DFT results

BaLa3Ru (space group C2/m) by DFT-r2SCAN → energy of formation -0.14 eV per atom
CoRuO4 (space group I41md) by r2SCAN+U → energy of formation -1.15 eV per atom
Ag2NiSnF8 (space group P2/m) by r2SCAN+U → energy of formation -2.06 eV per atom
Zr4WC5 (space group R-3m) by DFT-r2SCAN → energy of formation -0.78 eV per atom
TiVW (space group P4/nmm) by DFT-r2SCAN → energy of formation 0.02 eV per atom
MgAg6Al (space group P4/mmm) by DFT-r2SCAN → energy of formation -0.08 eV per atom
Na3LaY2Te6 (space group C2/m) by r2SCAN+rVV10 → energy of formation -1.60 eV per atom
CaRh6SiAs3 (space group P-6m2) by DFT-r2SCAN → energy of formation -0.82 eV per atom
ordered Hf0.5Zr1.5Au (space group P4mm) by DFT-r2SCAN → energy of formation -0.46 eV per atom
TiVMo4 (space group C2/m) by DFT-r2SCAN → energy of formation -0.13 eV per atom
BaAg2In9 (space group P6/mmm) by DFT-r2SCAN → energy of formation -0.13 eV per atom
La3CuGe3 (space group Imm2) by DFT-r2SCAN → energy of formation -0.83 eV per atom
Y4GaTeSe2 (space group P2/m) by r2SCAN+rVV10 → energy of formation -1.63 eV per atom
CrFe2Ni6 (space group Fmmm) by DFT-r2SCAN → energy of formation -0.02 eV per atom
La14AlBi (space group P4/mmm) by DFT-r2SCAN → energy of formation -0.19 eV per atom
ZrCoSi (space group P4/nmm) by DFT-r2SCAN → energy of formation -0.80 eV per atom
NaAtBr2 (space group R-3m) by r2SCAN+rVV10 → energy of formation -0.92 eV per atom
C7H5CaNO5 (space group P21/c) by r2SCAN+rVV10 → energy of formation -0.86 eV per atom
MgInGa3 (space group P21/c) by DFT-r2SCAN → energy of formation -0.02 eV per atom
YZrPt6 (space group P4/mmm) by DFT-r2SCAN → energy of formation -1.11 eV per atom
Fe2Ni6Cu (space group C2/m) by DFT-r2SCAN → energy of formation -0.06 eV per atom
La2NiB10 (space group Pbam) by DFT-r2SCAN → energy of formation -0.62 eV per atom
C9H5NO3 (space group Pbcn) by r2SCAN+rVV10 → energy of formation -0.17 eV per atom
K2NaCu2Br6 (space group C2/m) by r2SCAN+rVV10 → energy of formation -1.17 eV per atom
TmV6Sn6 (space group P6/mmm) by DFT-r2SCAN → energy of formation -0.26 eV per atom
Na4Zr2Si3O12 (space group R-3c) by DFT-r2SCAN → energy of formation -2.98 eV per atom [experimental value: formation enthalpy = -1519.3 kcal/mol (298 K)]
Cs2MgBe2Se4 (space group C2/m) by r2SCAN+rVV10 → energy of formation -1.24 eV per atom
Sr2Ni3Sn2 (space group Pmma) by DFT-r2SCAN → energy of formation -0.36 eV per atom
LaB2C2 (space group I4/mcm) by DFT-r2SCAN → energy of formation -0.52 eV per atom
SrLa(BO3)2 (space group C2/c) by DFT-r2SCAN → energy of formation -2.91 eV per atom
LaCu4Au (space group F-43m) by DFT-r2SCAN → energy of formation -0.26 eV per atom
Sr2CoGaO5 (space group Cmc21) by r2SCAN+U → energy of formation -2.33 eV per atom